First-principles data

vdW-DF3-opt1 gives TaNiTe2 in Pmna a calculated band gap of 0.00 eV.
HSE06 hybrid DFT gives SrIrIn2Ga2 in Pmma a calculated band gap of 0.00 eV.
r2SCAN meta-GGA predicts that Sc2NbSi2 in P4/mbm has a calculated band gap of 0.00 eV.
HSE06 hybrid DFT predicts that an atomically thin sheet of ScGe2Sb3Te8 in Cm (2 layers) has a calculated band gap of 0.00 eV.
r²SCAN+D3(BJ) gives the (10-10) surface plane of CaCuSn in P-62m (19.1 Å film) a calculated band gap of 0.00 eV.
HSE06+D3(BJ) predicts that V2SeS3H2 in Pm has a calculated band gap of 1.46 eV.
HSE06 hybrid DFT gives PdSnS in P213 a calculated band gap of 0.35 eV.
r2SCAN meta-GGA gives WCo2 in Fd-3m a calculated band gap of 0.00 eV.